Q: What does LDA give for Ca2InPN4(110) surface in Pmn21, orthorhombic?
A: The surface energy is 0.89 J/m².

Q: What does HSE06 give for La3AlS6 in Cmc21, orthorhombic?
A: The volume is 26.1 Å³ per atom.

Task: estimate the r²SCAN+rVV10 result for RbCu3TiSe4 in P-43m, cubic.
Answer: volume 25.4 Å³ per atom

Q: What does r²SCAN give for FeCo5 in Cmmm, orthorhombic (face: (1 9 1))?
A: The share of the equilibrium shape on {191} is 17 %.

Q: What does r²SCAN give for SrCrF4 in I4/mcm, tetragonal (remark: the magnetic order is undecided)?
A: The largest atomic moment is 3.04 μB, the magnetisation is 0.53 T and the lead of parallel spins over the best other order is 0.0 meV per magnetic atom.

Q: What does vdW-DF-cx give for Ba2PtZn in P63/mmc, hexagonal?
A: The volume is 35.2 Å³ per atom.

Task: estimate the the study of a defect (r²SCAN, against HSE06's band edges) result for a H interstitial in BaCa6O(PO4)4 in R-3m, rhombohedral.
Answer: defect's formation energy in mid-gap, under the growth that favours it 0.77 eV

Q: What does r²SCAN+rVV10 give for SrPd2In in Pnma?
A: The bulk modulus is 69 GPa.